{"compound": "Cu2ZnSiSe2Te2", "space_group": "C2", "system": "Sb substituting for Te, 1 in 12", "method": "LDA", "computed gap between filled and empty levels [eV]": 0.000}
{"compound": "NiAgCu2", "space_group": "R3m", "method": "LDA", "remark": "doubtful", "magnetic moment [μB per atom]": 0.00}
{"compound": "FeCo8", "space_group": "C2/m", "method": "HISS", "magnetic moment [μB per atom]": 2.01}
{"compound": "Ti3Si5Ge", "space_group": "C2", "method": "r²SCAN-L", "remark": "doubtful: it includes the strain energy of another functional's geometry", "formation energy [eV per atom]": -0.38}